compound, system, theory, remark, bonded O–C distance [angstrom], O–Si bond length to the surface [angstrom], O–Ti bond length to the surface [angstrom], perpendicular height above the outermost heavy atom of the adsorbate-free substrate [angstrom]
clean C54-TiSi2(001), "O atom (bonded to C, and to Si and Ti of the surface; one of 2 alike) of intact adsorbed Mo(CO)6, areal coverage of 0.64 per square nanometer", r²SCAN+rVV10, "the thin slab distorts; the surface is metastable, as it has a lower form; at best metastable, as a reacted form is lower", 1.48, 1.77, 2.14, 1.3